Computed values

We ran WC on GeBi2Se2Te2 (#44) and found that its enthalpy of formation is -0.13 eV/atom.
When wurtzite AlP ((11-20) in-plane biaxial strain of -3.6%) is calculated with LDA, the harmonic mean of the directional hole effective masses is 0.807 m0, the total energy per atom referenced to zero strain is 27.95 meV/atom and the average in-plane normal stress (+ tensile, − compressive) is -5.990 GPa.